DFT results

DFT-PBEsol gives Ba2FeF6 (space group I4/mmm) a ΔH_f of -3.19 eV atom⁻¹.